Calculations on BaAg3 (Pmmn) with r2SCAN meta-GGA yield a number of 5p electrons per barium atom in filled states of 6.0, an occupied Ba 5p band center relative to the Fermi level of -14.30 eV, a number of 4d electrons per silver atom in filled states of 9.9 and an occupied Ag 4d band center relative to the Fermi level of -4.87 eV.
With r2SCAN+SOC, we obtain for orthorhombic CsMoO₂Cl₃ (Imma, no. 74) an Eg (r2SCAN+SOC) of 1.92 eV.
Calculations on triclinic AgMn(SeO₄)₂ (P1̄, no. 2) with r2SCAN meta-GGA yield a critical temperature for antiferromagnetic order of 7.5 K, a mean-field ordering temperature of 21 K, a θCW of -17 K, a magnon band width of 3.0 meV, a highest magnon speed of 1.9 km/s and a lowest magnon velocity of 0.19 km/s.
With r2SCAN meta-GGA, we obtain for monoclinic PbGaPuO₅ (C2/c, no. 15) a distance to the convex hull of 82 meV/atom, a cohesive energy of 5.15 eV/atom, a theoretical density of 8.16 g/cc and a formation energy with SOC of -2.260 eV/atom.
Calculations on CrGeO4 (Cmmm) with r2SCAN meta-GGA yield a mean local plus induced spin moment per Cr atom of 2 μ_B.
With r2SCAN+rVV10 shifted to the HSE06 gap, we obtain for Ga2TeS2 (Cc) a calculated excess of the optical onset over the energy gap of 0.08 eV, an optical absorption edge at 10 μm⁻¹ (direct transitions only) of 3.31 eV, an α_direct at λ = 589 nm of 0.00 per μm and a maximum theoretical PV efficiency for a 0.5-micrometer-thick absorber (direct absorption only) of 7.1 %.
With r2SCAN+U, we obtain for NiSnO3 (R-3) a rate of change of the band gap with pressure of 15.4 meV/GPa, a calculated hydrostatic deformation potential of the gap (dE_g/dlnV) of -2.79 eV, a calculated volume deformation potential of the minimum direct band gap of -2.56 eV, a d ln μ/d ln V of the magnetic moment μ of 0.00 and a bulk modulus (K) of 181 GPa.
With r2SCAN meta-GGA, we obtain for rhombohedral Ba₂Cu₆GaAl (R3̄m, no. 166) an Im ε_inter at ħω = 3 eV of 8.1 and an Im ε_inter at ħω = 5 eV of 4.7.
With r2SCAN meta-GGA, we obtain for LaBiGeO5 (Pbca) a number of 2p electrons per oxygen atom in filled states of 4.9 and a barycentre of the filled part of the O 2p band referenced to the valence band edge Ev of -1.83 eV.
With r2SCAN meta-GGA, we obtain for CaCu2ZnSi (Imm2) a lightness (L*) of 82, a CIELAB red-green coordinate a* of -2, a CIELAB yellow-blue coordinate b* of -1 and a colour coordinate C* (CIELAB) of 3.
With r2SCAN meta-GGA, we obtain for monoclinic SrTi₂F₁₀ (C2/c, no. 15) a second-order elastic constant C11 of 76.5 GPa, a second-order elastic constant C12 of 41.4 GPa, a second-order elastic constant C13 of 53.4 GPa, a second-order elastic constant C22 of 76.2 GPa, a second-order elastic constant C23 of 38.3 GPa and a second-order elastic constant C33 of 82.0 GPa.
With r2SCAN meta-GGA, we obtain for orthorhombic LaAg (Cmcm, no. 63) an average partial charge on lanthanum by Bader partitioning of 1.24 e and an average partial charge on silver by Bader partitioning of -1.24 e.
With r2SCAN+U, we obtain for orthorhombic Ba₄FeTa₁₀O₃₀ (Imm2, no. 44) a volume per atom of 13 Å³/atom.
With r2SCAN meta-GGA, we obtain for rhombohedral AuIn₂S₃Cl (R3̄m, no. 166) a non-SOC r2SCAN band gap of 0.54 eV.
Calculations on cubic VCr₂Ru (F4̄3m, no. 216) with r2SCAN meta-GGA yield a bulk elastic modulus of 164 GPa.
With r2SCAN meta-GGA, we obtain for monoclinic TaPt₃ (P2₁/m, no. 11) an Im ε_inter at ħω = 3 eV of 29 and an Im ε_inter at ħω = 5 eV of 11.